BHCl2 adsorbed on the Ni (111) facet
functional: rev-vdW-DF2
shortest bond from adsorbate Cl to surface Ni: 2.35 Å
shortest bond from adsorbate B to surface Ni: 2.02 Å
shortest bond from adsorbate H to surface Ni: 1.65 Å
Cl-B bond length within the adsorbate: 1.87 Å
B-H bond length within the adsorbate: 1.30 Å